With PBE+D3(BJ), we obtain for Se substituting for As in RhAsI (P3m1) (1 in 9) a cell length a of 3.781 Å, a unit-cell parameter c of 5.333 Å, an average nearest-neighbor distance at the 3-coordinate dopant site of 2.473 Å and a per-atom volume change ΔV/V0 of 0.276 %.